{"compound": "WAl2O6", "space_group": "#136", "method": "HSE", "high-frequency dielectric constant ε_∞": 4.24, "RI": 2.06, "birefringence Δn": 0.104, "reflectance R (hν < E_g)": 0.120, "electronic dipole polarizability [Å³ per formula unit]": 10.7}
{"compound": "AlIrRuHf", "space_group": "#216", "system": "holes", "method": "HSE06 with spin–orbit coupling", "600 K Seebeck coefficient when doped to 1e+18 carriers per cubic centimeter [μV/K]": 282, "600 K Seebeck coefficient when doped to 1e+19 carriers per cubic centimeter [μV/K]": 249, "600 K Seebeck coefficient when doped to 1e+20 carriers per cubic centimeter [μV/K]": 102}
{"compound": "GaPSeS3", "space_group": "#1", "system": "at 300 K", "method": "r²SCAN", "a-axis lattice thermal conductivity of a single 100 nm grain [W/m·K]": 3.0, "intragranular κ_lat along the b axis (grain size 100 nm) [W/m·K]": 3.1, "lattice contribution to the thermal conductivity along c within one grain of size 100 nm [W/m·K]": 3.4}
{"compound": "CuLaSeS", "space_group": "#14", "method": "r²SCAN", "lanthanum phonon band centre [cm-1]": 109, "copper phonon band centre [cm-1]": 109, "selenium phonon band centre [cm-1]": 136, "sulfur phonon band centre [cm-1]": 240}
{"compound": "In2AgSbTe2", "space_group": "#36", "system": "holes", "method": "HSE06 with spin–orbit coupling", "600 K Seebeck coefficient when doped to 1e+18 carriers per cubic centimeter [μV/K]": 233, "600 K Seebeck coefficient when doped to 1e+19 carriers per cubic centimeter [μV/K]": 334, "600 K Seebeck coefficient when doped to 1e+20 carriers per cubic centimeter [μV/K]": 168, "600 K Seebeck coefficient when doped to 1e+21 carriers per cubic centimeter [μV/K]": 47}
{"compound": "BaBi6O20P4", "space_group": "#2", "method": "r²SCAN", "high-frequency dielectric constant ε_∞": 4.15, "ε_0 − ε_∞": 33.9, "RI": 2.04, "birefringence Δn": 0.060, "reflectance R (hν < E_g)": 0.117, "electronic dipole polarizability [Å³ per formula unit]": 53.2}
{"compound": "Cr4CoMgO8", "space_group": "#119", "system": "at 300 K", "method": "r²SCAN+U", "κ_ph [W/m·K]": 48, "lattice thermal conductivity κ_pure of isotopically pure material [W/m·K]": 48, "polycrystalline lattice thermal conductivity (100 nm grain size) [W/m·K]": 16, "thermal diffusivity due to phonons [mm²/s]": 17, "ρc_v [MJ/(m³ K)]": 2.86, "heat-capacity-weighted relative anharmonic linewidth (% of phonon frequency)": 0.45}
{"compound": "β-indium sulfide", "system": "at 300 K", "method": "r²SCAN", "ω at 50% κ_ph accumulation [cm-1]": 27, "ω at 90% κ_ph accumulation [cm-1]": 77}
{"compound": "SnCrKS4", "space_group": "#6", "method": "r²SCAN", "vibrational free energy F_vib at T = 50 K [meV/atom]": 38, "vibrational free energy F_vib at T = 100 K [meV/atom]": 35, "vibrational free energy F_vib at T = 200 K [meV/atom]": 20, "vibrational free energy F_vib at T = 298 K [meV/atom]": -6, "vibrational free energy F_vib at T = 600 K [meV/atom]": -126, "vibrational free energy F_vib at T = 1000 K [meV/atom]": -343}
{"compound": "PrBS3", "space_group": "#33", "method": "r²SCAN", "powder d_eff [pm/V]": 14.8, "maximum second-order NLO coefficient d for co-polarized fundamental and SH waves [pm/V]": 22.3, "Miller coefficient [pm/V]": 0.113}
{"compound": "spinel Sc2MnSe4", "system": "at 300 K", "method": "r²SCAN", "cubic anharmonic force as a percentage of the harmonic force at classical thermal displacements": 20, "percent of heat-carrying phonon scattering due to four-phonon processes": 8, "percentage contribution of tunneling to thermal conductivity": 4}
{"compound": "Be2MgTe3", "space_group": "#9", "system": "holes", "method": "r²SCAN with spin–orbit coupling", "300 K Seebeck coefficient when doped to 1e+18 carriers per cubic centimeter [μV/K]": 455, "300 K Seebeck coefficient when doped to 1e+19 carriers per cubic centimeter [μV/K]": 267, "300 K Seebeck coefficient when doped to 1e+20 carriers per cubic centimeter [μV/K]": 116, "300 K Seebeck coefficient when doped to 1e+21 carriers per cubic centimeter [μV/K]": 34}
{"compound": "gadolinium oxytelluride (Gd2O2Te)", "space_group": "#139", "method": "r²SCAN and PBEsol", "frequency ω of the strongest infrared-active mode [cm-1]": 342, "IR intensity of the most intense mode [km/mol]": 2683, "IR intensity summed over all modes [km/mol]": 4183, "maximum polar-mode LO frequency ω_LO [cm-1]": 527}
{"compound": "β′-lithium nickel phosphate", "method": "r²SCAN+U", "remark": "without LO-TO splitting", "maximum zone-center phonon frequency (no LO-TO splitting) [cm-1]": 1146}
{"compound": "SnNi2Ti2", "space_group": "#136", "method": "r²SCAN", "titanium phonon band centre [cm-1]": 203, "nickel phonon band centre [cm-1]": 187, "tin phonon band centre [cm-1]": 137}
{"compound": "RhAuS2", "space_group": "#166", "method": "HSE", "high-frequency dielectric constant ε_∞": 10.1, "RI": 3.18, "birefringence Δn": 0.055, "reflectance R (hν < E_g)": 0.272, "electronic dipole polarizability [Å³ per formula unit]": 13.6}